monoclinic Ga5Rh4Ru (#12) by r2SCAN meta-GGA → ΔE for Ga(s) release 1.08 eV atom⁻¹